First-principles data

formula & space group & case & theory & result \\
\hline
CaPb2P2 & P-3m1 & on the lattice of CaCd2P2 & DFT (PBEsol) & density of electronic states g(E) within roughly 0.2 eV on either side of the Fermi level 0.316 states/eV per atom \\
GaLi$_2$Pt & No. 216 & keeping the Li$_2$PtAl lattice & DFT-LDA & density of electronic states g(E) within roughly 0.2 eV on either side of the Fermi level 0.330 states/eV per atom; mean magnitude of the group velocity on the Fermi surface 8.878 10⁵ m/s \\